* Sr6NiPt [P312]: r2SCAN meta-GGA G_VRH 11.62 GPa, modulus of elasticity (Hill average) 29.12 GPa, mixing energy relative to Sr₃Pt and Sr₃Ni in the P6322 structure 0.379 meV per atom, Poisson's ratio (Hill) 0.253, longitudinal sound speed in the polycrystalline material 3.015 km/s, polycrystalline transverse sound velocity 1.733 km/s
* Lu3NiGa2In3 [P-62m]: r2SCAN meta-GGA volume 21 Å^3/atom
* Pb₄Se₃Te(100) surface [Imm2, orthorhombic], 9.3 Å slab: DFT-LDA CBM depth below vacuum 4.2 eV
* Ag₃PdBa₄ [Pmm2, orthorhombic], gold substitutional on palladium (Au_Pd), site fraction 1/4: PET-OMat-S (machine-learned potential) substitution energy -0.4 eV
* r-Al₂Ti, silver substitutional on titanium (Ag_Ti), site fraction 1/8: r2SCAN meta-GGA substitution energy 1.9 eV
* PdLa [P2₁/m, monoclinic]: optB88-vdW volume 26 Å^3/atom
* Mg2Sc3Cu [P4/mmm]: HSE12 DOS within ~0.4 eV of E_F 0.467 states/eV per atom
* VFe2Ni [P4/mmm]: PBEsol+DMFT maximum long-time d-shell magnetic moment in the paramagnetic phase 0.936 μ_B, instantaneous d-shell moment (maximum over sites) 2.012 μ_B
* CaNaClBr₂(100) surface [Cmcm, orthorhombic], 6.2 Å slab: r2SCAN meta-GGA CBM depth below vacuum 1.5 eV
* PdRhIr(101̄0) surface [P3̄m1, trigonal], 7.0 Å slab: DFT (PBEsol) surface energy 2.6 J/m²
* PtN2 [Pa-3], Ge substituting for N, 1 in 16: r2SCAN meta-GGA (remark: doubtful: the moment doesn't fit the electron count, so bands are partly filled on this k-mesh) net spin magnetic moment per cell 0.718 μ_B, max. atomic spin moment m_s 0.187 μ_B
* ZnCd₂S₂Se [Cm, monoclinic], neutral vacancy on the selenium sublattice (V_Se) (site 2 of 2), vs. pure elements, 24 atoms/cell: HSE06 hybrid DFT formation energy E_f 2.7 eV